DFT results

1. P substituting for W in amorphous Ru46W28N26, mean of the per-site values: PBEsol on r²SCAN geometries (remark: not checked against measurements; a learned potential made the glass; only 2 sites gave a value; sites were chosen for an easy hop of the host's atom) energy barrier for hopping into an adjacent W vacancy 1.57 eV
2. Ge substituting for W in amorphous W2C, mean of the per-site values: PBEsol on r²SCAN geometries (remark: not checked against measurements; a learned potential made the glass; only 2 sites gave a value; sites were chosen for an easy hop of the host's atom) energy barrier for hopping into an adjacent W vacancy 0.53 eV